First-principles data

r2SCAN+rVV10 gives KAg<sub>3</sub>Sn<sub>4</sub>Ge<sub>3</sub>Si<sub>3</sub>As<sub>12</sub> (P1, no. 1) a lattice thermal conductivity along the a axis at 300 K from the Boltzmann transport equation with r2SCAN of 0.90 W m⁻¹ K⁻¹, a mean free path above which phonons carry half of the heat at 300 K (Boltzmann transport, r²SCAN) of 17.7 nm, an isotopically pure average lattice thermal conductivity at 300 K (r2SCAN, BTE) of 0.83 W m⁻¹ K⁻¹, a four-phonon scattering fraction for heat-carrying modes at 300 K from the Boltzmann transport equation with r2SCAN of 20.8 % and a max. principal κ<sub>L</sub> (300 K, BTE, r2SCAN) of 0.90 W m⁻¹ K⁻¹.

r2SCAN gives Be<sub>2</sub>ZrO<sub>4</sub> (Pba2, no. 32) a formation energy of -3.14 eV atom⁻¹.

Boltzmann equation in r2SCAN predicts that ordered Cd<sub>0.5</sub>Zn<sub>0.5</sub>Sb (P2<sub>1</sub>/c, no. 14) (temperature: 300) has a directionally averaged lattice thermal conductivity κ<sub>L</sub> at 300 K from the r2SCAN phonon BTE of 1.13 W m⁻¹ K⁻¹, a worst-direction phonon thermal conductivity k<sub>ph</sub> at 300 K (Boltzmann transport, r2SCAN) of 1.01 W m⁻¹ K⁻¹, a κ<sub>L</sub> anisotropy (max/min) at 300 K from the r²SCAN phonon BTE of 1.23, a mean fractional phonon linewidth at T = 300 K from r²SCAN Boltzmann transport calculations of 4.95 % and a proportion of κ<sub>L</sub> due to wave-like phonon tunnelling at 300 K (Boltzmann equation, r2SCAN) of 13.15 %.

r2SCAN gives HgTiS<sub>2</sub> (P6<sub>3</sub>/mmc, no. 194) a calculated E<sub>gap</sub> of 0.00 eV.

r2SCAN gives TlCr3V2S8 (Cm) a volume of 18.5 Å³/atom.

linear response in r2SCAN predicts that Sc2Pt3Si2 (Pbam) has a total EPC strength of 0.15.

r2SCAN gives beta-plumbous oxide a magnetic moment of 0.00 μB/atom.

TASK gives K2Sn2O3 (I213) an excess of the minimum direct energy gap over E<sub>g</sub> (DFT, TASK functional) of 0.04 eV.

r2SCAN+rVV10 gives RbBaP (Pbcn, no. 60) a magnetic moment of 0.00 μB/atom.

PBEsol+DMFT at 600 K with a fixed double counting gives Fe3Co2NiSi2 (P-4m2) (double counting: fixed, bands: pbesol, kelvin: 600) a resistivity change with the assumed scattering rate scaled by 0.1 of 5 %, a DMFT-calculated S²/ρ in the PM phase at 600 K of 4.3 μW/(cm K²) and an electronic contribution to the thermal conductivity of the paramagnetic phase at 600 K (DMFT) of 10.0 W m⁻¹ K⁻¹.

HSE06 predicts that NaW2SbO8 (P1) has a calculated smallest direct gap of 4.16 eV and a calculated band gap including spin-orbit coupling of 3.81 eV.

r2SCAN predicts that Al2S3 (Pnma) has a volume of 20.7 Å³/atom.

G0W0 for the filled bands (from r2SCAN, with r2SCAN's spin-orbit coupling) predicts that ZrOSe (P2<sub>1</sub>3, no. 198) has a one-shot GW band gap of 3.06 eV, an energy width of the topmost valence-band complex in one-shot GW of 5.75 eV and a calculated G₀W₀ quasiparticle gap less the width of the topmost group of valence bands of -2.69 eV.

r2SCAN gives CuZn2AlTe4 (I-4) a formation energy of -0.50 eV atom⁻¹.

r2SCAN gives MgPd<sub>2</sub>Sn (Fm-3m, no. 225) a photon-energy span of the optically clear window above the lowest-lying plasmon mode of 0.00 eV, a bandwidth of hyperbolic dispersion of 0.00 eV, a C* value in CIELAB colour space of 43, a L* of 65, an a* (CIE 1976 L*a*b*) of 43 and a CIELAB yellow-blue coordinate b* of 5.

r2SCAN predicts that AuO (C2/c, no. 15) has a bulk modulus B<sub>0</sub> of 76 GPa.

r2SCAN predicts that the Li<sub>2</sub>Ti<sub>4</sub>O<sub>9</sub>(10-14) surface (P3c1, no. 158) has a surface energy per unit area of 1.08 J/m².

r2SCAN+U predicts that CsMo<sub>3</sub>O<sub>8</sub> (P-3m1, no. 164) has a magnetic moment of 0.00 μB/atom.

r2SCAN+U predicts that copper divanadate (P-1, no. 2) has a frequency of the lowest-lying optical mode of 80 1/cm.

PBEsol gives the HfNb<sub>2</sub>Sn(211) surface (P4<sub>2</sub>/mmc, no. 131) a WF of 3.86 eV.

r2SCAN+rVV10 gives RaBa<sub>11</sub>Te<sub>4</sub>O<sub>24</sub> (I4<sub>1</sub>/a, no. 88) (temperature: 300) a max. principal κ<sub>L</sub> (300 K, BTE, r2SCAN) of 0.80 W m⁻¹ K⁻¹, an isotopically pure average lattice thermal conductivity at 300 K (r2SCAN, BTE) of 0.75 W m⁻¹ K⁻¹, a four-phonon scattering fraction for heat-carrying modes at 300 K from the Boltzmann transport equation with r2SCAN of 13.5 %, a mean free path above which phonons carry half of the heat at 300 K (Boltzmann transport, r²SCAN) of 11.9 nm, a lattice thermal conductivity along the a axis at 300 K from the Boltzmann transport equation with r2SCAN of 0.80 W m⁻¹ K⁻¹ and a phonon thermal conductivity along b at 300 K from r²SCAN Boltzmann transport calculations of 0.80 W m⁻¹ K⁻¹.

r2SCAN+rVV10 predicts that YSbO<sub>3</sub> (Pnma, no. 62) has a pressure coefficient of the mean refractive index of 6.11 10⁻³ per GPa, a maximum stress-optic constant C of 2.51 per TPa, a maximum acousto-optical figure of merit n⁶p²/(ρv³) for longitudinal sound waves of 3.05 10⁻¹⁵ s³/kg and a largest Brillouin scattering figure of merit n⁷p²/ρv of 182 10⁻⁹ m² s/kg.

Boltzmann equation in PET-MAD, on a structure that the potential relaxed and DFT didn't gives LuGaO<sub>3</sub> (P6<sub>3</sub>cm, no. 185) (temperature: 300) an average κ<sub>L</sub> at 300 K (MLIP, BTE) of 13.66 W m⁻¹ K⁻¹, a lattice thermal conductivity (LTC) along the highest-LTC direction, MLFF-based BTE, 300 K of 15.69 W m⁻¹ K⁻¹, a LTC in the most thermally resistive direction at 300 K from the phonon Boltzmann equation with MLIP force constants of 12.64 W m⁻¹ K⁻¹, a κ<sub>L</sub> anisotropy (max/min) at 300 K from the phonon BTE with an ML potential of 1.24, an orientation-averaged phonon thermal conductivity at 300 K excluding phonon-isotope scattering (BTE with MLIP force constants) of 13.77 W m⁻¹ K⁻¹ and a mode-averaged relative phonon linewidth ⟨Γ/ω⟩ (MLFF + BTE, 300 K) of 1.95 %.

r2SCAN gives SmPd5Ag2 (I4/mmm) a volume of 16.9 Å³/atom.